| crystal | symmetry | system | measured | method | vL (polycrystal) [km/s] | aggregate shear-wave velocity VS [km/s] | ΘD (elastic) [K] |
|---|---|---|---|---|---|---|---|
| L12 Pd3Sn | Pm-3m | - | - | DFT (PBEsol) | 4.827 | 2.418 | 322.5 |
| Al4Sb3P | P-43m | - | - | DFT (PBEsol) | 5.138 | 2.873 | 318.7 |
| MoWSi₄ | No. 65 | - | - | r2SCAN meta-GGA | 7.828 | 5.000 | 689.0 |
| Na₄H₃Cl | No. 221 | - | - | DFT (PBEsol) | 5.491 | 3.328 | 424.3 |
| SrH₂ | No. 225 | - | - | PET-OMAD-S (machine-learned potential) | 4.647 | 2.701 | 353.1 |
| B₃N₂P | No. 119 | +2% (100) biaxial strain | - | DFT (PBEsol) | 13.16 | 8.606 | 1412 |
| ScInN2 | P4/mmm | +3.6% shear strain between [001] and [110] | - | DFT (PBEsol) | 7.363 | 4.289 | 620.9 |
| Hf₃SiN₄ | No. 221 | - | - | PET-OMat-S (machine-learned potential) | 5.552 | 2.882 | 425.1 |
| PbMg₃S₄ | No. 221 | - | - | DFT-LDA | 5.566 | 3.221 | 396.1 |
| c-BP | - | ε_[111] = +1.2%, uniaxial | unstrained BP (F-43m): Debye temperature = 985 K | DFT (PBEsol) | 11.27 | 7.358 | 1059 |
| rocksalt LiCl | No. 225 | - | longitudinal speed of sound = 5.256 km/s (rock salt, 295 K, Hill average of measured single-crystal constants, ultrasonic pulse), transverse speed of sound = 3.046 km/s (rock salt, 295 K, Hill average of measured single-crystal constants, ultrasonic pulse), Debye temperature = 422 K (calorimetric, limit T to 0 K) | DFT (PBEsol) | 5.562 | 3.316 | 431.8 |
| CsCl-type RuSi | No. 221 | - | - | PET-OMAD-S (machine-learned potential) | 6.784 | 3.610 | 520.2 |
| Ca4Se3S | Pm-3m | - | - | DFT (PBEsol) | 5.320 | 3.164 | 358.4 |
| zinc-blende ZnSe | F-43m | - | longitudinal speed of sound = 4.27 km/s (298 K), transverse speed of sound = 2.46 km/s, Debye temperature = 270 K (cubic, single crystal) | DFT (PBEsol) | 4.418 | 2.332 | 275.4 |
| diamond cubic Sn | - | -0.8% (110) biaxial strain | unstrained Sn (I41/amd): longitudinal speed of sound = 3.32 km/s (293 K, isotropic solid), transverse speed of sound = 1670 m/s (298 K, rolled); unstrained Sn (gray, Fd-3m): Debye temperature = 210 K | DFT (PBEsol) | 3.593 | 1.970 | 200.6 |
| rocksalt BaO | - | pressurized to 6 GPa | BaO (rock salt, Fm-3m) at ambient pressure: longitudinal speed of sound = 4.489 km/s (280 K, adiabatic, Hill average of single-crystal constants, ultrasonic pulse), transverse speed of sound = 2.473 km/s (280 K, adiabatic, Hill average of single-crystal constants, ultrasonic pulse), Debye temperature = 291.6 K (298 K, from elastic constants, Hill average of single-crystal constants) | PET-OMAD-S (machine-learned potential) | 4.848 | 2.516 | 311.7 |
| In2AlN3 | P-3m1 | -1.2% uniaxial strain along [0001] | - | DFT (PBEsol) | 7.023 | 4.014 | 595.8 |
| Ru₂ScZr | No. 123 | - | - | DFT (PBEsol) | 5.812 | 3.076 | 403.5 |
| NiRuCu2 | I4/mmm | - | - | DFT (PBEsol) | 5.473 | 2.566 | 377.9 |
| ScLu₂Mg₃ | No. 164 | - | - | DFT (PBEsol) | 3.966 | 2.228 | 255.7 |
| fcc Cu | - | - | longitudinal speed of sound = 4.6 km/s (commercially pure copper M2), transverse speed of sound = 2325 m/s (293 K), Debye temperature = 315 K (3-layer polytype, calorimetric, Debye curve matched to heat capacity at half of 3R) | MACE-MPA-0 (machine-learned potential) | 4.681 | 2.286 | 333.5 |
| B2 AgSc | No. 221 | - | - | PET-OMAD-S (machine-learned potential) | 4.420 | 2.213 | 275.4 |
| antifluorite Na2Se | Fm-3m | +3% biaxial strain in the (001) plane | - | DFT (PBEsol) | 3.963 | 2.370 | 260.1 |
| Zn4Te3Se | P-43m | - | - | DFT-LDA | 4.039 | 2.144 | 241.9 |
| zincblende BN | - | - | longitudinal speed of sound = 16420 m/s (zincblende, orientational average, from measured elastic moduli), transverse speed of sound = 11200 m/s (zinc blende, orientational average, inelastic X-ray scattering), Debye temperature = 1730 K (cubic, zinc blende) | DFT (PBEsol) | 16.04 | 10.52 | 1901 |
| AlBAs₂ | No. 115 | ε_[100] = +1%, uniaxial | - | DFT (PBEsol) | 6.396 | 3.786 | 475.1 |
| AlB₂N₂P | No. 119 | -1.2% (001) biaxial strain | - | DFT (PBEsol) | 11.84 | 7.212 | 1134 |
| B1 TiC | - | - | longitudinal speed of sound = 10.09 km/s (ceramic, 96% dense, pulse-echo ultrasonic), transverse speed of sound = 6.1 km/s (ceramic, 96% dense, pulse-echo ultrasonic), Debye temperature = 860 K (calorimetric) | PET-MAD-S 1.6 (machine-learned potential) | 9.994 | 6.053 | 916.9 |
| CsCl-type PdCa | Pm-3m | - | - | PET-OMAD-S (machine-learned potential) | 3.808 | 1.790 | 218.0 |
| B₂PN | No. 8 | - | - | PET-OMAD-S (machine-learned potential) | 12.00 | 7.470 | 1194 |
| cubic RuSe₂ | - | pressurized to 6 GPa | - | PET-OMAD-S (machine-learned potential) | 6.104 | 3.566 | 461.6 |
| NbTiH₄ | No. 123 | - | - | DFT (PBE) | 6.649 | 3.251 | 552.8 |